{"formula": "isolated neutral Ne–Lu atom pair", "case": "lowest electronic state found, classical scattering by the repulsive part of the potential, by centre-of-mass energy", "xc": "scalar-relativistic CCSD(T)", "remark": "not checked against measurements; less sure, as one determinant describes the pair poorly", "momentum transfer cross-section σmt at a collision energy of 100 eV [Å²]": 3.26, "momentum transfer cross-section σmt at a collision energy of 300 eV [Å²]": 1.91, "momentum transfer cross-section σmt at a collision energy of 1000 eV [Å²]": 1.01, "momentum transfer cross-section σmt at a collision energy of 3000 eV [Å²]": 0.499}
{"formula": "the aqueous cleavage of the Si-N bond of SiF3-N(SiH3)2 (a cluster model of silicon nitride) by NH2OH (by its O)", "case": "3 further explicit waters, etchant at 1 mol/L, associative path", "xc": "B3LYP-D4/C-PCM", "remark": "this method missed its lab check; ωB97M-V's Si-N barriers are far below those from measured etch rates", "free-energy increase ΔG at 25 °C between the two states identified by ωB97M-V as setting the barrier [kJ/mol]": 52.0}
{"formula": "an O vacancy near the interface of amorphous HfO2 on amorphous InGaZn4O7", "case": "6.7 Å into the amorphous InGaZn4O7 from interface 1, total charge 0, reaction: the O vacancy + H2 → 2 H on its cations", "xc": "DFT-r2SCAN", "remark": "one path at one site in one model; not checked against measurements", "energy of the initial state with respect to the neutral site plus free H2 [eV]": 0.44, "ETS − E(site⁰) − E(H2, gas) [eV]": 1.92, "EFS relative to neutral site + H2(g) [eV]": 1.22}
{"formula": "the aqueous cleavage of the Si-O bond of Si(OPO(OH)2)(OSiH3)2-OSiH3 (a cluster model of SiO2) by acid hydrolysis with H3O⁺", "case": "3 further explicit waters, etchant at 1 mol/L, associative path", "xc": "r2SCAN-D4/SMD//B3LYP-D4", "remark": "this method missed its lab check; probably too high, as the hydronium must stay beside the bond", "ΔG of the product complex vs. separated reactants (25 °C) [kJ/mol]": 20.8}